With r²SCAN, we obtain for a (100) slab of L10 CoPt (space group P4/mmm) (a half-occupied layer of Co termination above Pt) a magnetic moment within the atomic spheres of the uppermost Co atoms of 2.20 Bohr magnetons and a magnetic moment within the atomic spheres of the uppermost Pt atoms of 0.40 Bohr magnetons.

Calculations on a (110) slab of VMo<sub>2</sub>O<sub>6</sub> (space group P4<sub>2</sub>/mnm) (O termination above 2 O) with r²SCAN yield a magnetic moment within the atomic spheres of the uppermost V atoms of 1.35 Bohr magnetons.